Simulation summary

| Compound | Symmetry | System | Method | Binding energy Eb of one inserted C atom [eV] | Excess volume of the cell with one added C atom over the pristine cell [Å³] | M_tot(host cell + one C atom) − M_tot(host cell) [Bohr magnetons] |
|---|---|---|---|---|---|---|
| Al3Zr5C | P6_3/mcm | C self-interstitial (C(i)) | r2SCAN meta-GGA | 0.31 | 2.7 | 0.00 |